[hybrid DFT (HSE06)] Cu3Au-type PtCu3, +1.2% biaxial strain in the (001) plane (remark: without LO-TO splitting): maximum zone-center phonon frequency (no LO-TO splitting) = 224 cm-1
[DFT-PBEsol] C15b ZrNi5: mean density of states in a window of roughly ±0.2 eV centred on EF = 1.193 states/eV per atom, spin polarization ratio near the Fermi energy = -17.45 %, max. atomic spin moment ms = 0.221 μB
[LAK] orthorhombic VIr5 in #65: calculated Eg = 0.00 eV
[HSEsol] tetragonal K2BeO2 in #139: volume per atom = 17.7 Å^3/atom
[hybrid DFT (HSE06)] orthorhombic HgCd3Te4 in #38: volumetric mass density = 6.155 g/cm³, ⟨dNN⟩ = 2.841 angstrom, a-axis lattice constant = 4.647 angstrom, unit-cell parameter b = 9.285 angstrom, c = 13.11 angstrom, avg. NN distance at the Cd site (4 neighbors) = 2.841 angstrom
[evGW@r2SCAN] rhombohedral Cd2Hg2ZnS5 in #160: calculated min. direct gap = 1.175 eV
[MACE-MPA-0 (machine-learned potential)] Ag2In2TeS3 in C2: enthalpy of formation = -0.39 eV per atom
[vdW-DF-C09] orthorhombic Mo2RhAl in #47 (remark: doubtful: it includes the strain energy of another functional's geometry): enthalpy of formation = -0.23 eV per atom
[rVV10] triclinic BeInAlTe3Se in #1 (remark: doubtful: it includes the strain energy of another functional's geometry): enthalpy of formation = -0.41 eV per atom
[DFT (r2SCAN)] HgCd4STe4 in R3m, on the lattice of HgZn4STe4: calculated Eg = 0.35 eV
[MVS] monoclinic Ga2AlTe3 in #12: calculated min. direct gap = 2.096 eV
[DFT (r2SCAN)] Ta2NbRu6Pt3 in C2/m, at 6 GPa: mean density of states in a window of roughly ±0.4 eV centred on EF = 0.661 states/eV per atom
[ωB97X] orthorhombic Ga2BP3 in #44, on the lattice of Al2BP3: calculated min. direct gap = 6.700 eV
[hybrid DFT (HSE06)] tetragonal Mn2PtPd in #123 (remark: not the ground state): mean density of states in a window of roughly ±0.2 eV centred on EF = 0.300 states/eV per atom, spin polarization ratio near the Fermi energy = -19.47 %, Hill-averaged shear modulus GH = 52.63 GPa, polycrystalline Young's modulus (Hill) = 140.0 GPa, C11 = 215.6 GPa, C12 = 77.13 GPa
[hybrid DFT (HSE06)] chalcopyrite CuAlTe2, +3% biaxial strain in the (100) plane: calculated Eg = 1.99 eV [measured: unstrained CuAlTe2 (I-42d): band gap = 2.06 eV (approximate)]
[SevenNet-0 (machine-learned potential)] Co2B in I4/mcm: Γ-point frequency of the computational cell's topmost phonon branch = 540.3 cm-1
[MEAM (force field)] cubic TiAl3, +0.5% uniaxial strain along [110] (remark: without LO-TO splitting): maximum zone-center phonon frequency (no LO-TO splitting) = 374 cm-1
[DFT (r2SCAN)] orthorhombic SiC in #40: mean density of states in a window of roughly ±0.4 eV centred on EF = 0.153 states/eV per atom
[BEEF-vdW] trigonal In2Bi2Se5 in #164, -1.5% biaxial strain in the (0001) plane: volume per atom = 29.4 Å^3/atom
[DFT-PBEsol] Mg3Zn3S5Se in P3m1: volume per atom = 21.4 Å^3/atom
[DFT-PBEsol] Sc2ZnGeO6 in R3: C13 = 83.29 GPa, C33 = 199.4 GPa, C44 = 57.27 GPa, isotropic Poisson ratio (VRH) = 0.312, polycrystalline longitudinal sound velocity = 6.915 km s⁻¹, speed of sound (shear waves, polycrystal) = 3.613 km s⁻¹
[DFT-PBEsol] ZnCd3Te4 in R3m: calculated min. direct gap = 0.642 eV
[DFT (r2SCAN)] tetragonal CaZnAl in #129: mean density of states in a window of roughly ±0.2 eV centred on EF = 0.463 states/eV per atom, product of resistivity and electron mean free path, averaged over directions = 15.29 10⁻¹⁶ Ω m², ρλ perpendicular to the c-axis = 11.45 10⁻¹⁶ Ω m²
[hybrid DFT (HSE06)] monoclinic Tl2Cu6Se3S in #8: reciprocal of the direction-averaged inverse hole effective mass = 0.430 mₑ